Computed values

1. amorphous SiO2 with 4.1 OH per nm², reaction MeSO3H → O3SMe* + H* (by O-H scission, opening one of the surface's Si-O bonds; MeSO3H = methanesulfonic acid), 1.45 nm² cell, gas at 10 Pa: transition-state theory on rev-vdW-DF2//r2SCAN+rVV10 (remark: this method missed its lab check on sticking probabilities; a lower path may exist; one patch of a glass that a learned potential made; the product can fall back, so it assumes a further step that takes 1 s; the slab has a lower form; with estimated vibrations) log10 of the net turnover frequency in s⁻¹ at 150 °C, neglecting competing reactions -4.2, log10 of the net turnover frequency in s⁻¹ at 250 °C, neglecting competing reactions -5.8, log10 of the net turnover frequency in s⁻¹ at 350 °C, neglecting competing reactions -7.5, log10 of the net turnover frequency in s⁻¹ at 450 °C, neglecting competing reactions -8.7